r2SCAN+rVV10 gives Ca3InBi2N (Immm) a Ca 3d partial density of states at the Fermi level per eV per Ca atom of 0.025, an In 5s partial density of states at the Fermi level per eV per In atom of 0.085, an In 5p partial density of states at the Fermi level per eV per In atom of 0.016, a Bi 6s partial density of states at the Fermi level per eV per Bi atom of 0.001, a Bi 6p partial density of states at the Fermi level per eV per Bi atom of 0.19 and a N 2p partial density of states at the Fermi level per eV per N atom of 0.070.

DFT-r2SCAN gives La6In2CO (Fm-3m) a La 5d partial density of states at the Fermi level per eV per La atom of 0.61, a La 4f partial density of states at the Fermi level per eV per La atom of 0.056, an In 5s partial density of states at the Fermi level per eV per In atom of 0.002, an In 5p partial density of states at the Fermi level per eV per In atom of 0.17, a C 2p partial density of states at the Fermi level per eV per C atom of 0.045 and an O 2p partial density of states at the Fermi level per eV per O atom of 0.028.

DFT-r2SCAN gives Au₄CuPd₅ (No. 123) a Pd 4d partial density of states at the Fermi level per eV per Pd atom of 0.61, a Cu 3d partial density of states at the Fermi level per eV per Cu atom of 0.30 and an Au 5d partial density of states at the Fermi level per eV per Au atom of 0.13.

DFT-r2SCAN gives Al₃Ni₆Fe (No. 11) a Fe 3d partial density of states at the Fermi level per eV per Fe atom of 0.58, a Ni 3d partial density of states at the Fermi level per eV per Ni atom of 0.63 and an Al 3p partial density of states at the Fermi level per eV per Al atom of 0.26.

DFT-r2SCAN gives Ga₉Pt₃Y₂ (No. 15) an Y 4d partial density of states at the Fermi level per eV per Y atom of 0.75, a Pt 5d partial density of states at the Fermi level per eV per Pt atom of 0.40, a Ga 4s partial density of states at the Fermi level per eV per Ga atom of 0.16 and a Ga 4p partial density of states at the Fermi level per eV per Ga atom of 0.18.

r2SCAN+rVV10 predicts that Y4TeSe3 (P63/mmc) has an Y 4d partial density of states at the Fermi level per eV per Y atom of 0.64, a Te 5s partial density of states at the Fermi level per eV per Te atom of 0.006, a Te 5p partial density of states at the Fermi level per eV per Te atom of 0.048 and a Se 4p partial density of states at the Fermi level per eV per Se atom of 0.047.

DFT-r2SCAN predicts that La2Pt4Ge3P (Pm) has a La 5d partial density of states at the Fermi level per eV per La atom of 0.65, a La 4f partial density of states at the Fermi level per eV per La atom of 0.12, a Pt 5d partial density of states at the Fermi level per eV per Pt atom of 0.33, a Ge 4s partial density of states at the Fermi level per eV per Ge atom of 0.086, a Ge 4p partial density of states at the Fermi level per eV per Ge atom of 0.36 and a P 3p partial density of states at the Fermi level per eV per P atom of 0.38.

DFT-r2SCAN gives Ga₃Co₂La₃ (No. 12) a La 5d partial density of states at the Fermi level per eV per La atom of 0.41, a La 4f partial density of states at the Fermi level per eV per La atom of 0.071, a Co 3d partial density of states at the Fermi level per eV per Co atom of 0.58, a Ga 4s partial density of states at the Fermi level per eV per Ga atom of 0.024 and a Ga 4p partial density of states at the Fermi level per eV per Ga atom of 0.36.